Compound; Case; Theory; Remark; Sliding energy measured from the AbbA BccB registry [meV per unit cell]; Interlayer spacing d (between the facing atomic planes) [Å]
a bilayer of GaSe-type In2SSe (S-In-In-Se from the bottom) on InSe midway between AbbA BccB and AbbA CaaC stacking; sites lettered from the bottom, anions in capitals, strained to a common lattice; optB86b-vdW; "not checked against measurements; sensitive to the choice of valence shells"; 21.93; 3.102
bilayer InSe (parallel orientation) at sliding coordinate 0.5 (0 = AbbA BccB, 1 = AbbA CaaC); at -1% biaxial strain, sites lettered from the bottom, anions in capitals; r2SCAN+rVV10; not checked against measurements; 17.55; 3.279